Simulation summary

Calculations on Hf2Te in C2/m with r²SCAN yield an average volume per atom of 24.1 Å³/atom.
Calculations on Mg15Zn16SnS32 in I-4m2, tetragonal with r2SCANh yield an average volume per atom of 21.3 Å³/atom.
With r²SCAN, we obtain for MgZr2In5 in P4/mmm, tetragonal an average volume per atom of 21.9 Å³/atom.
With r2SCAN+rVV10, we obtain for Sb3Te4 in R-3m, rhombohedral an average volume per atom of 32.0 Å³/atom.
With r²SCAN, we obtain for ScNiC2 in P4/nmm, tetragonal an average volume per atom of 10.2 Å³/atom.
With r²SCAN, we obtain for La3Co2B2N3 in I4/mmm, tetragonal an average volume per atom of 13.9 Å³/atom.
With r²SCAN, we obtain for Na2UTiO6 in P21/c, monoclinic an average volume per atom of 12.2 Å³/atom.
With r2SCAN+rVV10, we obtain for BaAu2GeSe4 in I222, orthorhombic an average volume per atom of 27.5 Å³/atom.
Calculations on YPdGa3 in Pm-3m, cubic with r2SCAN+rVV10 yield an average volume per atom of 17.7 Å³/atom.
Calculations on Ca2Ni3Ge2 in Pmma, orthorhombic with r²SCAN yield an average volume per atom of 17.8 Å³/atom.
Calculations on Ba16Ti7GeSe32 in Cm, monoclinic with HSEsol yield an average volume per atom of 30.3 Å³/atom.
Calculations on SrMg40Zn7N32 in Imm2, orthorhombic with r2SCANh yield an average volume per atom of 12.3 Å³/atom.